Simulation summary

With DFT-PBEsol, we obtain for the (11-20) trigonal HgZn2S3 surface in P3m1 (3.9 Å film) an ionisation energy of 5.94 eV.